First-principles data

Calculations on chalcopyrite CuAlTe₂ (110) with a tetragonal AgInSe₂ (110) overlayer with r²SCAN+rVV10 with dielectric-dependent hybrid r²SCAN band edges (remark: not checked against measurements) yield a valence band offset E_v(AgInSe₂) − E_v(CuAlTe₂) of -0.60 eV and a conduction band offset E_c(AgInSe₂) − E_c(CuAlTe₂) of -1.79 eV.
Calculations on Se in place of Si at the interface of Al(001) on Si(001) (1.69×10¹⁴ per cm²) with DFT (r2SCAN) (remark: an idealized interface; this method failed its lab check) yield a change in the conduction-band Schottky barrier with dopant segregation (doped − undoped) of -0.36 eV.
Calculations on cubic YSb (100)/hexagonal BaAgP (10-10) with r²SCAN+rVV10 (remark: this method failed a lab check: work of separation) yield an interfacial work of separation of 1.10 J m-2.
With r²SCAN+rVV10, we obtain for P63/mcm Ti5Si3(10-10) on I23 Bi12SiO20(110) (remark: this method failed a lab check: work of separation) an interfacial work of separation of 3.91 J m-2.
Calculations on TaN (10-10) [P-6m2]/orthorhombic YF₃ (010) with r²SCAN+rVV10 (remark: this method failed a lab check: work of separation) yield an interfacial work of separation of 0.32 J m-2.
With a dielectric-dependent hybrid + SOC, we obtain for Ba₀.₅Sr₀.₅Zr₀.₅Ti₀.₅O₃/LaScO₃ on Ba₀.₅Sr₀.₅Zr₀.₅Ti₀.₅O₃(001) a valence band offset E_v(Ba₀.₅Sr₀.₅Zr₀.₅Ti₀.₅O₃) − E_v(LaScO₃) of -0.016 eV, a calculated bandgap of Ba₀.₅Sr₀.₅Zr₀.₅Ti₀.₅O₃ of 4.225 eV and a calculated bandgap of LaScO₃ of 6.168 eV.
With r²SCAN+rVV10 with HSE06 band edges, we obtain for P63/mmc BaAgSb(0001) on R-3m LiCoO2(0001) a valence band offset E_v(BaAgSb) − E_v(LiCoO₂) of 3.28 eV and a conduction band offset E_c(BaAgSb) − E_c(LiCoO₂) of -0.62 eV.
Calculations on the PtSi/ZnSe (001) metal-semiconductor junction with r²SCAN with HSE06 band edges (remark: this method failed a lab check: a barrier's change between two contacts on one III–V crystal; this method failed a lab check: a barrier's change between two nitrides or other such compounds on Si or Ge) yield an n-type barrier height of 1.15 eV and a p-type barrier height of 1.14 eV.